Calculated properties

| crystal | system | theory | remark | reaction energy with the products still adsorbed, referenced to the separated reactants [eV] |
|---|---|---|---|---|
| β-Si3N4(0001) slab carrying 6.0 OH and 6.0 NH surface groups per nm² | reaction O-H* + Ru(tmm)(CO)3 → O-Ru(CO)3(tmm·H)* (Ru(tmm)(CO)3 = tricarbonyl(trimethylenemethane)ruthenium), 1.50 nm² cell | optB88-vdW//r2SCAN+rVV10 | not checked against measurements; the slab has a lower form | -0.71 |